Computed values

CrTe2I in C2/m, No. 12, neutral I antisite on the Te site (next to 1 Cr and 2 Te), 24 atoms/cell by LDA (remark: doubtful: the moment doesn't fit the electron count, so bands are partly filled on this k-mesh) → net spin moment of the cell 15.83 μB, largest spin moment on one atom 2.968 μB
K3H2F in P-3m1, No. 164 by HSE06 → elastic constant C44 13.90 GPa, Poisson's ratio (Hill average) 0.219, longitudinal speed of sound in a polycrystal 4.506 km/s, transverse speed of sound in a polycrystal 2.703 km/s, elastic Debye temperature 320.6 K
Zr2S3 in C2/m, neutral Zr vacancy (site 3 of 3), 30-atom cell, S-rich by r2SCAN+D3(BJ)-ATM → defect formation energy -1.9 eV
ZnC in P-3m1, Si substituting for C, 1 in 18 by HSE06+D3(BJ) → density of states within about 0.4 eV of the Fermi level 0.146 states/eV per atom
Ta2VC2 in R-3m by HISS+SOC → density of states within about 0.2 eV of the Fermi level 0.255 states/eV per atom
chalcopyrite AlLiTe2 by PBEsol → hole mass (harmonic mean over directions) 0.413 m_e, highest zone-centre vibration of the computed cell 336.0 cm⁻¹
chalcopyrite GaCuS2 in I-42d, No. 122, Te dopant on a Cu site, substituted fraction x = 1/8 by MACE-MPA-0 (machine-learned potential) → substitution energy 2.7 eV
Pd4Sr2P3 in I-4m2, No. 119, (1 0 0) facet, 8.4 Å thin film by HISS → work function 3.7 eV
PdMnS2 in R-3m, No. 166, (10-10) facet, 4.5 Å thin film by PBEsol → surface energy 0.9 J/m²
MnMg2Cl6, neutral Cl vacancy defect (next to 1 Mg and 2 Mn) in a sheet, 27 atoms/cell by HSE06 → height between the outermost atoms 2.838 Å, mean outward shift of the defect site's first shell of neighbours -0.047 Å, largest shift of a host atom 0.151 Å
Chevrel-phase Mo6YSe8 by HSE06 → density of states within about 0.4 eV of the Fermi level 0.277 states/eV per atom
ZnPb3STe3 in Amm2, No. 38, (1 1 0) facet, 10.3 Å thin film by PBEsol → electron affinity 3.8 eV
VTa2O6 in P-31m, No. 162, (11-20) facet, 10.3 Å thin film by TASK → net moment 0.3 μB per atom
GaMg in P-1, No. 2, Sn dopant on a Ga site, substituted fraction x = 1/16 by LDA → density of states within about 0.4 eV of the Fermi level 0.304 states/eV per atom
AlGa2Fe6 in C2/m, No. 12, (1 0 0) facet, 5.9 Å thin film by r2SCAN+rVV10 → net moment 1.8 μB per atom
Y2La3Mg in P4/mmm, No. 123 by PBEsol → lattice constant a 3.623 Å, lattice constant c 14.57 Å, density 5.373 g/cm³, mean distance to the nearest neighbour 3.495 Å, shortest distance between two atoms 3.419 Å
Cu2Ba2O3, film with its surfaces parallel to the (100) planes, thickness ≈ 13 Å, indices referred to the ordered cell, Pb substituted for the outermost Ba by r²SCAN → ionization potential 4.3 eV
ZrHfC in P3m1, No. 156, neutral Zr vacancy defect, 27-atom simulation cell, with respect to the elemental phases by r²SCAN → defect formation energy 4.7 eV
ordered Sc0.375In0.375Ga0.25N in P2/m, No. 10, Si dopant on a Ga site (site 2 of 2), substituted fraction x = 1/4 by PBEsol (remark: doubtful) → substitution energy -0.1 eV
CuPd2Co3Se8 in R3m, No. 160, Pt dopant on a Pd site (4-fold site), substituted fraction x = 1/4 by r²SCAN → lattice constant a 7.083 Å, lattice constant c 17.93 Å, mean distance from the doped site to its 4 nearest neighbours 2.421 Å, change in volume per atom -0.137 %
Sn2In6AgAu7 in Pmm2, No. 25, Ga dopant on a Sn site (next to 2 Ag and 5 Au), substituted fraction x = 1/4 by r²SCAN → substitution energy -0.1 eV
MoV2Nb8, film with its surfaces parallel to the (100) planes, thickness ≈ 8 Å, indices referred to the ordered cell, Ti substituted for the outermost V by optB88-vdW → density of states within about 0.2 eV of the Fermi level 1.314 states/eV per atom
RhV in Cmmm, No. 65, (1 0 0) facet, 8.6 Å thin film by BEEF-vdW → computed band gap 0.0 eV
Al2Pd4Mg3 in P-3m1, No. 164, (11-20) facet, 8.7 Å thin film by r²SCAN → work function 4.2 eV